Simulation summary

r²SCAN with semicore states gives an O atom (bonded to 1 In, 1 Ga and 1 Zn at 1.80 to 2.11 Å) in amorphous In-Ga-Zn-O (In:Ga:Zn = 1:3:2) (defect-free, melt-quenched sample 4) (remark: such values missed their lab check; a learned potential made the glass) an oxygen-17 quadrupolar coupling C_Q of 5.10 MHz.

ωB97X-D3(BJ) predicts that gaseous RuH(PhEt)Cl (PhEt: ethylbenzene) has a dipole moment of 6.15 D.

HSE06 + transition-state theory with r²SCAN prefactors predicts that interstitial H in amorphous In-Ga-Zn oxide (In:Ga:Zn = 2:3:1) (174-atom sample no. 3) (remark: a learned potential made the glass; the activation energy is too high, to judge by measurements) has a log10 of the defect diffusion coefficient in cm²/s at 100 °C, with the Fermi level at the CBM and trapping at charge -1 of -16.9, a log10 of the defect diffusion coefficient in cm²/s at 200 °C, with the Fermi level at the CBM and trapping at charge -1 of -13.7, a log10 of the defect diffusion coefficient in cm²/s at 300 °C, with the Fermi level at the CBM and trapping at charge -1 of -11.6 and a log10 of the defect diffusion coefficient in cm²/s at 400 °C, with the Fermi level at the CBM and trapping at charge -1 of -10.1.

r2SCAN meta-GGA gives an O atom (bonded to 2 In and 1 Ga; 3.69 Å from the defect) at an O vacancy holding one H (charge +1; as H on metal; the missing O was bonded to 3 In and 1 Ga; nearest metals In at 1.9 Å, In at 2.1 Å, Ga at 2.4 Å, In at 2.4 Å and Ga at 3.3 Å) in InGaZnO$_{4}$ with an amorphous structure (remark: such values missed their lab check; a learned potential made the glass; includes a lasting rearrangement of the glass) an oxygen-17 quadrupolar coupling C_Q of 4.43 MHz and a η$_{Q}$ of 0.07.

r²SCAN-D4//ωB97X-D3(BJ) predicts that the gas-phase ion-pair formation e⁻ + SiH3Cl → SiH2Cl⁺ + H⁻ + e⁻ (remark: not checked against measurements) has a thermochemical threshold at 0 K of 11.06 eV.

r2SCAN meta-GGA predicts that polar orthorhombic (Pca21) ZrO2 with Al on 6.25% of the cation sites and compensating vacancies on 1.56% of the O sites ((111) film at +2% biaxial strain, one quasi-random Zr30Al2O63 cell) (remark: not checked against measurements; the polar phase is strongly distorted) has a unit-cell dimension a of 5.315 Å, a unit-cell parameter b of 5.097 Å and a cell length c of 5.094 Å.

rev-vdW-DF2//r²SCAN+rVV10 gives Br on freestanding ML-MoS$_{2}$ (surface coverage 0.72 /nm²) (remark: not checked against measurements) an adsorption energy (negative if bound) of -0.81 eV and an E$_{ad}$ referenced to 0.5 Br$_{2}$ of 0.43 eV.

r²SCAN+rVV10 predicts that an unsupported (10-10) nanosheet of 4 cation layers taken from the wurtzite polymorph of AlN (P6_3mc) (unpassivated) (remark: not checked against measurements) has a mean Bader charge of the cations in cation layer 1, counted inward from the surface and averaged over the two faces of 2.38 e and a mean Bader charge of the cations in cation layer 2, counted inward from the surface and averaged over the two faces of 2.41 e.

ωB97X-D3(BJ) gives gaseous SiHFBrI (name: bromofluoroiodosilane) a net atomic charge of silicon in the Hirshfeld scheme of 0.35 e, a net atomic charge of hydrogen in the Hirshfeld scheme of -0.05 e, a net atomic charge of fluorine in the Hirshfeld scheme of -0.19 e, a net atomic charge of bromine in the Hirshfeld scheme of -0.07 e and a net atomic charge of iodine in the Hirshfeld scheme of -0.04 e.

HSE06 on r²SCAN+rVV10 geometries predicts that zincblende AlN with 16.7% La cation substitution (stress-free, Al$_{40}$La$_{8}$N$_{48}$ SQS supercell, one configuration) (remark: not checked against measurements) has a relative energy with respect to the wurtzite phase of 148.9 meV per formula unit.

LAK on r²SCAN geometries predicts that an In atom (bonded to 4 O; to 5 O without the defect; 2.30 Å from the defect) at an O vacancy (charge +2; the missing O was bonded to 3 In; nearest metals In at 2.1 Å, In at 2.3 Å, In at 2.5 Å, In at 2.9 Å and In at 3.4 Å) in amorphous In-Ga-Zn-O (In:Ga:Zn = 10:1:1) (remark: such values missed their lab check, which had only other elements; a learned potential made the glass) has a ¹¹⁵In nuclear quadrupole coupling constant (C_Q) of 208 MHz.

transition-state theory on optB88-vdW//r²SCAN+rVV10 predicts that the reaction HfCl4 → HfCl3* + Cl* at a full inhibitor layer of hexanethiol (bound by HexSH → C6H13S* + ½ H2; 6.1 per nm²) on clean (111) surface of copper (10 Pa gas pressure, 1.48 nm² cell) (remark: not checked against measurements; a product has no bond to the surface, and might desorb; an inhibitor lifts off the surface, over an unknown barrier; from a constrained structure, not a true saddle; includes a rearrangement of the surface; the inhibitors move aside, over an unknown barrier; the top may be a constrained point on the way into the layer; with estimated vibrations) has a log10 of the backward rate constant (s⁻¹) at 250 °C of 2.3.

r²SCAN+rVV10//rev-vdW-DF2 gives the reaction WOCl* → WCl* + O* on W(110) (remark: this method puts whole depositions too far uphill) an energy of reaction with all species adsorbed separately of -0.08 eV.

r2SCAN meta-GGA predicts that Si (silicon) [Fd-3m, No. 227] (uniaxial tension along [111] superimposed on a constant hydrostatic tensile stress of 2 GPa, other stress components relaxed, stress and strain relative to the hydrostatic state) has a transverse strain ε$_{⊥}$ orthogonal to [1-10] and the load under an applied tensile strain of 15% of -1.2 %, a transverse strain ε$_{⊥}$ orthogonal to [1-10] and the load under an applied tensile strain of 17.5% of -1.2 % and a transverse strain ε$_{⊥}$ orthogonal to [1-10] and the load under an applied tensile strain of 20% of -1.3 %.

r²SCAN-D4//ωB97X-D3(BJ) gives the gas-phase dissociative electron attachment e⁻ + GeCl2(PH3) → GeCl(PH3)⁻ (as loosely held pieces) + Cl (remark: not checked against measurements; a ground state's spin is unsure) a thermochemical threshold at 0 K of 2.97 eV.

r2SCAN meta-GGA gives the B-H pair ($\mathrm{B_{C}}$–$\mathrm{H_{i}}$) in cubic diamond (carbon) (lowest-energy configuration for each charge state) (remark: the pair may not be bound) a relaxation volume for q = -2, E$_{F}$ at the VBM of 7.4 Å^3, a defect relaxation volume in charge state -2 at E$_{F}$ = E$_{CBM}$ of 5.8 Å^3, a (dE_f/dε_∥)_min over orientations, (001) biaxial strain, tension positive, q = -2, E$_{F}$ = E$_{VBM}$ of -388 meV/%, a largest (most positive) strain derivative of the formation energy among defect orientations, (001) biaxial tension, charge state -2, Fermi level at the valence band maximum of -344 meV/%, a rate of change of the formation energy with uniaxial-stress tensile strain along [110], q = -2, Fermi energy at the valence band edge, lowest value over orientations of -325 meV/% and an upper limit over orientations of the formation energy vs. tensile strain slope, uniaxial stress along [110], charge -2, Fermi energy at the valence band edge of -54 meV/%.

PBE0-D3(BJ)//ωB97X-D3(BJ) predicts that the gas-phase dissociative ionization e⁻ + HfH(NMe2)3 → HfH(NMe2)2⁺ + NMe2 + 2 e⁻ (remark: not checked against measurements) has a thermochemical threshold at 0 K of 9.84 eV.

ωB97M-V/SMD//B3LYP-D4 predicts that SiH$_{2}$(OH)–Ge(GeH$_{3}$)$_{3}$ in aqueous solution (starting structure, before any attack on the bond at the dash) has a Si(central)–Ge(leaving) Wiberg index of 0.94, a net atomic charge of the silicon centre from intrinsic atomic orbitals of 0.93 e, a leaving-germanium IAO charge of -0.20 e, an E(HOMO) of -9.158 eV and an E$_{LUMO}$ (possibly a diffuse state) of 0.782 eV.

HSE06 on r²SCAN geometries gives an O atom (bonded to 2 In, 1 Ga and 1 Zn; 3.57 Å from the defect) at interstitial H (charge +1; as a hydroxyl; nearest metals Zn at 2.4 Å, In at 2.5 Å, Ga at 2.5 Å, Ga at 2.5 Å and Zn at 2.6 Å) in amorphous In-Ga-Zn-O (In:Ga:Zn = 2:1:2) (remark: such values missed their lab check; a learned potential made the glass; the sign means little, as η is near 1) an oxygen-17 quadrupolar coupling C_Q of -2.38 MHz.

HSE06 ΔSCF on r²SCAN+rVV10 geometries gives a C atom (in a molecule with no bond to the surface; bonded to H and 2 C) of intact adsorbed acetylacetone (enol) on OH-terminated amorphous SiO$_{2}$ (4.1 OH nm⁻²) (at a coverage of 0.69/nm²) (remark: not checked against measurements; one small patch, and a learned potential made the glass; the surface is metastable, as it has a lower form) a C 1s binding energy shift relative to C bonded to H and 2 C in gas-phase acetylacetone of -0.09 eV.

r²SCAN on PBEsol geometries predicts that vacancies created by randomly removing Si atoms in ScSi (scandium monosilicide) [Cmcm, No. 63] (6.2 defects per 100 lattice sites, i.e. 12% of the Si sublattice) (remark: run without spin, though such a defect may be magnetic) has a DOS at E$_{F}$ of 0.57 states/(eV atom).

RPBE on rescaled PBEsol geometries gives the step along [010] on the (100) surface of Rh [Fm-3m] (unreconstructed, one layer high, from the vicinal (501) surface with terraces 9.4 Å wide) (remark: such dipoles came out smaller than the few measured ones) a dipole moment per step-edge period μ$_{step}$ (positive for a work function decrease) of 0.215 D.

ωB97X-D3(BJ) predicts that gaseous GeCl3(OH)⁻ (doublet, anion of: trichloro(hydroxy)germane) has a shortest center-to-ligand Ge-Cl distance of 2.232 Å, a largest Ge–Cl separation between centre and ligand of 2.409 Å, a Ge-O internuclear distance of 1.796 Å, a Cl-Ge-Cl bond angle (min.) of 100 degrees, a largest Cl–Ge–Cl bond angle of 154 degrees and a minimum Cl-Ge-O angle of 93 degrees.

HSE06 hybrid DFT gives a Cu atom occupying a Si lattice site ($\mathrm{Cu_{Si}}$) in Si$_{2}$N$_{2}$O (disilicon dinitride oxide) [Cmc2$_{1}$, No. 36] (charge 0, spin 3/2, about C1 symmetry, nucleus: Si with 1 O at 1.61 Å and 3 N at 1.71 to 1.77 Å, 3.16 Å from the atom with the most spin) (remark: the isotropic part lacks core polarization) a ²⁹Si A-tensor principal component of least magnitude of 7.12 MHz, a median-magnitude eigenvalue of A(²⁹Si) of 8.08 MHz and a largest-magnitude principal value of the ²⁹Si hyperfine tensor of 8.64 MHz.